{"formula": "gas-phase reaction SiH3(NSi2H6) + HF → SiH2F(NSi2H6) + H2", "case": "NSi2H6: disilylamido", "xc": "r2SCAN-D4//PBE0-D3(BJ)", "remark": "not checked against measurements; the barrier from the reactants' complex may be much higher", "ΔH^‡ at 298 K for one step, referenced to isolated reactants [kJ/mol]": 87.1}
{"formula": "gas-phase ion-pair formation e⁻ + CuCp(SMe2) → CuCp⁻ + Me2S⁺ + e⁻", "xc": "B2GP-PLYP-D3(BJ)//ωB97X-D3(BJ)", "remark": "not checked against measurements; a structure keeps a stray imaginary mode", "0 K thermochemical threshold energy [eV]": 9.47}
{"formula": "NbNiAs₂", "sg": "Pnma", "case": "at the r2SCAN equilibrium geometry, lattice constants ordered b < a < c", "xc": "r2SCAN + SOC + Boltzmann transport with a constant relaxation time", "remark": "the same calculation in r2SCAN missed its lab check on Hall coefficients for a constant mean free path", "ordinary low-field Hall coefficient R_H for B ∥ a at 295 K (negative for electrons) [×10⁻¹⁰ m³/C]": 8.99, "ordinary Hall coefficient for B ∥ b and ω_cτ ≪ 1 at 295 K (R_H < 0 for electrons) [×10⁻¹⁰ m³/C]": 2.59, "R_H (ordinary, B → 0, B ∥ c, T = 295 K, negative if electron-like) [×10⁻¹⁰ m³/C]": -0.343, "directionally averaged low-field Hall coefficient R_0 at T = 295 K [×10⁻¹⁰ m³/C]": 3.75}
{"formula": "gaseous CF3OCF3", "case": "name: bis(trifluoromethyl) ether", "xc": "ωB97X-D3(BJ)", "per-atom F Hirshfeld charge [e]": -0.06, "per-atom C Hirshfeld charge [e]": 0.29, "net atomic charge of oxygen in the Hirshfeld scheme [e]": -0.17}
{"formula": "BN", "sg": "F-43m", "case": "Co on B's site, in its lowest form at each charge", "xc": "HSE", "remark": "the spin is unsure; not checked against measurements", "defect level E(+1/0) − E_v, hydrostatic strain with ΔV/V₀ = -1.5% [eV]": 1.054, "defect level E(+1/0) − E_v, hydrostatic strain with ΔV/V₀ = +1.5% [eV]": 0.989, "(+1/0) transition level above the valence band maximum under -2% biaxial (001) in-plane strain, for the lowest-energy orientation [eV]": 1.024, "(+1/0) transition level above the valence band maximum under +2% biaxial (001) in-plane strain, for the lowest-energy orientation [eV]": 0.692, "CTL (+1/0) from the valence band edge at -1% strain, [110] uniaxial loading, most favourable orientation [eV]": 0.961, "CTL (+1/0) from the valence band edge at +1% strain, [110] uniaxial loading, most favourable orientation [eV]": 0.991}
{"formula": "interstitial oxygen in low-density amorphous InGaZnO₄ (5.24 g/cm³)", "case": "peroxide-type site, coordination in charge state 0: O_a (Ga 1.94 Å, Ga 1.97 Å), O_b (Zn 1.97 Å, In 2.34 Å)", "xc": "HSE", "remark": "a learned potential made the glass; not checked against measurements, and a related check on crystals missed; one site in one model; includes a lasting rearrangement of the glass", "(0/2−) CTL above the VBM [eV]": 1.77}
{"formula": "aqueous species AuCl(OH)(H₂O)₂⁺", "case": "square-planar coordination, spin singlet", "xc": "B3LYP-D4/C-PCM with 12 explicit outer waters", "av. Au–Cl bond distance [Å]": 2.287, "average Au–OH bond length [Å]": 1.967, "mean Au–O(water) bond distance [Å]": 2.042, "hydrogen-bond number N_HB (donor: solute, acceptor: outer waters)": 5, "number of hydrogen bonds accepted from outer-sphere water molecules": 2}
{"formula": "reaction HCl* → Cl* + H* on Ni/Si-terminated NiSi(010) (axes b < a < c)", "xc": "rev-vdW-DF2", "remark": "this method missed its lab check", "intrinsic activation energy of the surface step, from the adsorbed reactant [eV]": 0.07, "E_TS − E(gas-phase reactant) [eV]": -0.16}